Computed values

Crystal & Symmetry & Functional & Result \\
\hline
tetragonal V2MoO6 & P4_2/mnm & r2SCAN+U & EFG Vzz (V) 4.75 ×10²¹ V/m²; EFG asymmetry (V) 0.18; unsigned quadrupole coupling constant (QCC) of V 5.98 MHz; highest V NQR frequency 1.28 MHz; EFG Vzz (Mo) 3.59 ×10²¹ V/m²; EFG asymmetry (Mo) 0.31 \\
monoclinic SrNbSi2O7 & C2 & r²SCAN & magnetization M 0.09 μ_B/atom \\